First-principles data

Ge5Si3C6 (P1), neutral Ge interstitial, 28-atom cell, from the pure elements / optPBE-vdW (remark: doubtful: it includes the strain energy of another functional's geometry) / energy of formation 4.98 eV
InAl$_{2}$PSb$_{2}$ (P3m1), neutral P monovacancy, 54-atom cell, chemical potentials of the pure elements / r²SCAN+SOC (remark: doubtful: it includes the strain energy of another functional's geometry) / energy of formation 2.10 eV
Sb4STe5, neutral Sb vacancy (next to 2 S and 4 Te) in a sheet, 40-atom cell, from the pure elements / HSE06 (remark: doubtful: it includes the strain energy of another functional's geometry) / energy of formation 1.84 eV
Sc$_{2}$Ta$_{3}$C$_{4}$ (C2/m), neutral Sc monovacancy, 27-atom cell, chemical potentials of the pure elements / mBEEF (remark: doubtful: it includes the strain energy of another functional's geometry) / energy of formation 4.89 eV
Zr$_{6}$TiC$_{7}$ (R$\bar{3}$m), neutral N at an interstitial site, 42-atom cell, chemical potentials of the pure elements / r²SCAN / energy of formation 1.83 eV
ThS2 (Fm-3m), neutral Th interstitial, 48-atom cell, S-rich / LAK (remark: doubtful: it includes the strain energy of another functional's geometry) / energy of formation 8.06 eV
Sr$_{3}$CaAl$_{8}$ (Cm), neutral Al monovacancy (site 2 of 4), 36-atom cell, chemical potentials of the pure elements / rev-vdW-DF2 (remark: doubtful: it includes the strain energy of another functional's geometry) / energy of formation 1.29 eV
Hf$_{2}$RhAl$_{3}$ (R$\bar{3}$m), neutral Rh on the Hf site, 24-atom cell, chemical potentials of the pure elements / HSE06 (remark: doubtful: it includes the strain energy of another functional's geometry) / energy of formation -0.51 eV
Au$_{5}$Ag$_{4}$ (I4/mmm), neutral Ag monovacancy, 27-atom simulation cell, Au-rich chemical potentials / r²SCAN+SOC / energy of formation 0.52 eV
TaWSSe3 (P3m1), neutral Ta vacancy (next to 6 Se), 36-atom cell, from the pure elements / optB88-vdW (remark: doubtful: it includes the strain energy of another functional's geometry) / energy of formation 3.84 eV
Ti2Pt2NiCuZn2 (P-4m2), neutral Zn vacancy, 32-atom cell, from the pure elements / OFR2 (remark: doubtful: it includes the strain energy of another functional's geometry) / energy of formation 1.85 eV
SrMgPt2Sn (I-4m2), neutral Mg-on-Pt antisite, 25-atom cell, from the pure elements / r²SCAN+SOC (remark: doubtful: it includes the strain energy of another functional's geometry) / energy of formation 1.80 eV
Pt$_{5}$Cu$_{4}$ (P1), neutral Pt monovacancy (site 5 of 5), 36-atom simulation cell, Pt-rich chemical potentials / MS0 (remark: doubtful: it includes the strain energy of another functional's geometry) / energy of formation 1.77 eV
HfRh$_{4}$NiZn$_{2}$ (P4/mmm), neutral Zn on the Rh site, 32-atom cell, chemical potentials of the pure elements / r²SCAN / energy of formation 0.80 eV
Li4SrBi2 (R-3m), neutral Li vacancy (6-fold site), 49-atom cell, from the pure elements / r²SCAN / energy of formation 1.38 eV
LaZnSi (I4$_{1}$md), neutral Si monovacancy, 30-atom cell, chemical potentials of the pure elements / BEEF-vdW (remark: doubtful: it includes the strain energy of another functional's geometry) / energy of formation 2.03 eV